formula; symmetry; functional; mean electron effective mass [m_e]
CaMoO6Pb2; Fm-3m, cubic; PBE; 0.74
ordered Mg0.5Cd0.5In0.5Ga1.5O4; R3m, rhombohedral; LDA; 0.22
CdMg4O5; I-4m2; r2SCAN; 0.41
ordered K0.5Li0.5Ta0.5Nb0.5S3; R3, rhombohedral; LDA; 0.48